According to r²SCAN+D3(BJ), W2Se3Te [P2/m] has a theoretical smallest direct gap of 1.237 eV.
According to MN15-L, TaHf3Se8 [P-3m1, no. 164] has a density of states within about 0.4 eV of the Fermi level of 0.234 states/eV per atom.
At the AM05 level, the Sn2Ag2Ba3(010) surface [C2/m, no. 12] (12.4 Å film) shows a work function of 1.83 eV.
According to HSE06, the (100) surface of BiF3 [Pnma] (16.3 Å film) has a theoretical smallest direct gap of 5.852 eV.
At the vdW-DF3-opt2 level, Sb substituting for Ge in LaYGeSe [R3m] (1 in 7) shows a density of states within about 0.4 eV of the Fermi level of 0.244 states/eV per atom.
According to r2SCAN, Ga_Mn in ZrMnCu2S4 [Fmm2, no. 42] (1 in 4) (remark: doubtful: the moment doesn't fit the electron count, so bands are partly filled on this k-mesh) has a theoretical widest gap near the Fermi level of 1.003 eV and a theoretical gap between filled and empty levels of 0.000 eV.
According to r²SCAN-L, Al8N2P4SbAs [Amm2, no. 38] (remark: doubtful: it includes the strain energy of another functional's geometry) has an energy of mixing from Al4NP2As and Al4NP2Sb in the Pmm2 structure of 5.752 meV/atom.
According to PBEsol, the (11-20) surface of hexagonal La2O2S [P-3m1] (4.0 Å film) has a surface energy of 0.88 J/m².
According to r2SCAN, ZrLa3O [Pm-3m, no. 221] has a density of states within about 0.4 eV of the Fermi level of 0.968 states/eV per atom.
According to r²SCAN+D3(BJ), V_Se⁰ in Sb2S2Se [C2/m, no. 12] (30-atom cell, from the pure elements) (remark: doubtful: it includes the strain energy of another functional's geometry) has a formation energy of 1.64 eV.
At the r²SCAN+D3(BJ) level, a sheet of CaHI [P4/nmm] (3 layers) shows a theoretical smallest direct gap of 4.076 eV.
According to r2SCAN, the FeLiO3(100) surface [Pnna, no. 52] (4.8 Å film) (remark: not the ground state) has an electron affinity of 6.37 eV.
According to LDA, Sc3InO [R-3m] has a density of states within about 0.4 eV of the Fermi level of 0.703 states/eV per atom.
At the r2SCAN level, Sn_Bi (site 1 of 3) in La6SbBi5 [C2/m, no. 12] (1 in 15) shows a lattice constant a of 8.139 Å, a lattice constant b of 14.09 Å, a lattice constant c of 8.130 Å, a mean distance from the doped site to its 6 nearest neighbours of 3.298 Å and a change in volume per atom of -0.109 %.
According to PBEsol+DMFT, Sn substituting for Ge in Cu2Sb-type MnAlGe [P4/nmm] (12.5% Sn) has a largest lasting moment of a d shell in the paramagnet of 1.953 μB and a largest instantaneous moment of a d shell of 2.574 μB.
According to HLE16, B substituting for P in Mg2PN3 [Cmc21] (1 in 6) has a net spin moment of the cell of 2 μB and a largest spin moment on one atom of 0.608 μB.
At the PBEsol level, In_Cd in Hg2CdSeTe2 [C2, no. 5] (1 in 4) shows a substitution energy of 0.34 eV.
At the r²SCAN+D3(BJ)+SOC level, Ru_Ga⁰ in Ga2Ru2YB [P4/mmm, no. 123] (24-atom cell, from the pure elements) shows a formation energy of 2.39 eV.
According to PBEsol, Zr3GeO [Cmcm, no. 63] has a density of states within about 0.2 eV of the Fermi level of 0.408 states/eV per atom.
At the LDA level, Ni_Al (site 3 of 4) in Al8Y3Ca [R3m, no. 160] (1 in 32) shows a density of states within about 0.4 eV of the Fermi level of 0.577 states/eV per atom.
At the r2SCAN level, Mg_In in InSbSnS [R3m, no. 160] (1 in 8) shows a lattice constant a of 4.770 Å, a lattice constant c of 18.83 Å, a mean distance from the doped site to its 4 nearest neighbours of 2.739 Å and a change in volume per atom of 0.118 %.
At the PBEsol level, ULi2F8 [I4/mmm, no. 139] shows a highest zone-centre vibration of the computed cell of 579.9 cm⁻¹.
According to GW (G0W0 from PBEsol), WN2 [Fd-3m, no. 227] has a theoretical widest gap near the Fermi level of 1.327 eV and a theoretical gap between filled and empty levels of 1.327 eV.
According to HSE06, the Ga3RhSr(100) surface [I4mm, no. 107] (6.5 Å film) has a theoretical band gap of 0.00 eV.